DFT results

Compound	Symmetry	Case	Theory	Remark	Result	experiment
Zn2HgS2Se	R3m, rhombohedral	(11-20)-oriented surface, thickness t = 7.9 Å	LDA	-	calculated bandgap 1.6 eV	-
Al2CuAg	P3m1, trigonal	substitutional Ga on the Al site (Ga_{Al}) (next to 3 Ag and 9 Al), substituted fraction x = 1/18	PBEsol	-	substitution energy E_sub 0.1 eV	-
Al2O3	Pm	neutral O vacancy (site 3 of 9), 30-atom cell	PBEsol	-	calculated largest energy gap near the Fermi level 2.853 eV; calculated ε(lowest unoccupied) − ε(highest occupied) 2.853 eV	undoped Al2O3 (sapphire, R-3c): band gap = 9.25 eV
KRbCo4Se4	Cmmm	-	PBEsol	-	enthalpy of formation -0.5 eV atom⁻¹	-
Cu6Zn	R-3	(10-11) surface, 12.7 Å film	HSE06	-	calculated bandgap 0.0 eV	-
CoMnO4	Imma, orthorhombic	(1 1 0)-oriented surface, thickness t = 4.0 Å	HISS	-	net spin moment 0.5 μ_B/atom	-
Bi2RhZr6	P-62m, hexagonal	-	r2SCAN	-	D(E) averaged from about 0.4 eV below to about 0.4 eV above EF 0.765 states/eV per atom	-
ordered Ta0.75Nb0.25Ru	P4/mmm, tetragonal	-	PBEsol	-	D(E) averaged from about 0.4 eV below to about 0.4 eV above EF 0.854 states/eV per atom; Voigt–Reuss–Hill shear modulus 84.69 GPa; VRH-averaged elastic modulus E 229.1 GPa; c11 418.3 GPa; c12 160.1 GPa; c13 206.1 GPa	-
PbCs2F6	P-3m1, trigonal	neutral Cs monovacancy (V_{Cs}), relative to the pure elements, supercell of 27 atoms	HSE06	doubtful: it includes the strain energy of another functional's geometry	formation energy 8.4 eV	-
SrSiAs2	-	(110)-oriented film, ca. 10 Å thick, in the ordered crystal's own setting, outermost As sites occupied by P	HSE06	-	calculated bandgap 1.8 eV	-
Al7Co	P2/m, monoclinic	-	revTPSS	-	D(E) averaged from about 0.4 eV below to about 0.4 eV above EF 0.459 states/eV per atom	-
Sn2Ni4Ca	I4/mcm, tetragonal	(1 0 1)-oriented surface, thickness t = 13.6 Å	r2SCAN	-	D(E) averaged from about 0.2 eV below to about 0.2 eV above EF 0.625 states/eV per atom	-
Ir2ZnAl	Fm-3m	(110) surface, 8.5 Å film	optB88-vdW	-	D(E) averaged from about 0.2 eV below to about 0.2 eV above EF 0.534 states/eV per atom	-
Sn6Cu5Au	R-3, rhombohedral	-	r2SCAN	-	D(E) averaged from about 0.4 eV below to about 0.4 eV above EF 0.316 states/eV per atom	-
Au5Pd5Mg2	C2/m, monoclinic	neutral Au monovacancy (V_{Au}) (next to 2 Au, 4 Mg and 6 Pd), simulation box of 36 atoms	HSE06	-	D(E) averaged from about 0.4 eV below to about 0.4 eV above EF 0.254 states/eV per atom	-
Ba2SiS4	Ama2	Ge substituting for Si, 1 in 4	MACE-MPA-0 (machine-learned potential)	-	substitution energy E_sub 1.0 eV	-